With r2SCAN+rVV10, we obtain for L12 TaCo3 a mean density of states in a window of roughly ±0.4 eV centred on E_F of 0.816 states/eV per atom.
Calculations on a neutral Bi vacancy in Ca4Bi2Sb (I-42d) (28-atom cell) with MS-PBEl yield a mean density of states in a window of roughly ±0.4 eV centred on E_F of 0.362 states/eV per atom.
Calculations on Zr3Ir (Pm-3n) with DFT-PBEsol yield a formation energy from the elements of -0.46 eV atom⁻¹.
Calculations on In3GaTeSe3 (Pm, no. 6) with MVS (remark: doubtful) yield an electron band mass of 0.40 m_e.